Calculated properties

gaseous SbFBr, name: bromofluoroantimony by G0W0@ωB97X-D3(BJ)//ωB97X-D3(BJ) (remark: not checked against measurements) -> binding energy of occupied level 7 counted down from the HOMO, degenerate levels counted once 14.4 eV, binding energy of occupied level 8 counted down from the HOMO, degenerate levels counted once 14.5 eV, binding energy of occupied level 9 counted down from the HOMO, degenerate levels counted once 14.7 eV, binding energy of occupied level 10 counted down from the HOMO, degenerate levels counted once 14.9 eV, binding energy of occupied level 11 counted down from the HOMO, degenerate levels counted once 14.9 eV, binding energy of occupied level 12 counted down from the HOMO, degenerate levels counted once 18.0 eV
gaseous PtF2, name: platinum difluoride by G0W0@ωB97X-D3(BJ)//ωB97X-D3(BJ) (remark: not checked against measurements) -> binding energy of occupied level 7 counted down from the HOMO, degenerate levels counted once 15.8 eV, binding energy of occupied level 8 counted down from the HOMO, degenerate levels counted once 15.9 eV, binding energy of occupied level 9 counted down from the HOMO, degenerate levels counted once 17.3 eV, binding energy of occupied level 10 counted down from the HOMO, degenerate levels counted once 18.3 eV, binding energy of occupied level 11 counted down from the HOMO, degenerate levels counted once 18.8 eV, binding energy of occupied level 12 counted down from the HOMO, degenerate levels counted once 36.4 eV
gaseous GeCl2(PMe3), name: dichloro(trimethylphosphine)germanium by G0W0@ωB97X-D3(BJ)//ωB97X-D3(BJ) -> binding energy of occupied level 7 counted down from the HOMO, degenerate levels counted once 12.1 eV, binding energy of occupied level 8 counted down from the HOMO, degenerate levels counted once 13.0 eV, binding energy of occupied level 9 counted down from the HOMO, degenerate levels counted once 14.6 eV, binding energy of occupied level 10 counted down from the HOMO, degenerate levels counted once 15.1 eV, binding energy of occupied level 11 counted down from the HOMO, degenerate levels counted once 15.6 eV, binding energy of occupied level 12 counted down from the HOMO, degenerate levels counted once 15.8 eV
gaseous CF2ICF2I, name: tetrafluoro-1,2-diiodoethane by G0W0@ωB97X-D3(BJ)//ωB97X-D3(BJ) -> binding energy of occupied level 7 counted down from the HOMO, degenerate levels counted once 16.1 eV, binding energy of occupied level 8 counted down from the HOMO, degenerate levels counted once 16.7 eV, binding energy of occupied level 9 counted down from the HOMO, degenerate levels counted once 17.3 eV, binding energy of occupied level 10 counted down from the HOMO, degenerate levels counted once 18.2 eV, binding energy of occupied level 11 counted down from the HOMO, degenerate levels counted once 18.6 eV, binding energy of occupied level 12 counted down from the HOMO, degenerate levels counted once 19.5 eV
gaseous Al(vinyl)Cl, name: chloro(vinyl)aluminium by G0W0@ωB97X-D3(BJ)//ωB97X-D3(BJ) (remark: not checked against measurements) -> binding energy of occupied level 7 counted down from the HOMO, degenerate levels counted once 14.5 eV, binding energy of occupied level 8 counted down from the HOMO, degenerate levels counted once 16.1 eV, binding energy of occupied level 9 counted down from the HOMO, degenerate levels counted once 19.1 eV, binding energy of occupied level 10 counted down from the HOMO, degenerate levels counted once 24.3 eV, binding energy of occupied level 11 counted down from the HOMO, degenerate levels counted once 24.7 eV
gaseous MoCl4(NCMe), name: (acetonitrile)tetrachloromolybdenum by G0W0@ωB97X-D3(BJ)//ωB97X-D3(BJ) (remark: not checked against measurements) -> binding energy of occupied level 7 counted down from the HOMO, degenerate levels counted once 11.9 eV, binding energy of occupied level 8 counted down from the HOMO, degenerate levels counted once 12.2 eV, binding energy of occupied level 9 counted down from the HOMO, degenerate levels counted once 12.4 eV, binding energy of occupied level 10 counted down from the HOMO, degenerate levels counted once 12.7 eV, binding energy of occupied level 11 counted down from the HOMO, degenerate levels counted once 13.1 eV, binding energy of occupied level 12 counted down from the HOMO, degenerate levels counted once 13.4 eV
gaseous GeCl(OH), name: chloro(hydroxo)germanium by G0W0@ωB97X-D3(BJ)//ωB97X-D3(BJ) (remark: not checked against measurements) -> binding energy of occupied level 7 counted down from the HOMO, degenerate levels counted once 24.7 eV, binding energy of occupied level 8 counted down from the HOMO, degenerate levels counted once 31.2 eV
gaseous Mo(allyl)2, name: bis(allyl)molybdenum by G0W0@ωB97X-D3(BJ)//ωB97X-D3(BJ) (remark: not checked against measurements; a ground state's spin is unsure) -> binding energy of occupied level 7 counted down from the HOMO, degenerate levels counted once 10.2 eV, binding energy of occupied level 8 counted down from the HOMO, degenerate levels counted once 11.5 eV, binding energy of occupied level 9 counted down from the HOMO, degenerate levels counted once 13.0 eV, binding energy of occupied level 10 counted down from the HOMO, degenerate levels counted once 13.3 eV, binding energy of occupied level 11 counted down from the HOMO, degenerate levels counted once 14.3 eV, binding energy of occupied level 12 counted down from the HOMO, degenerate levels counted once 15.9 eV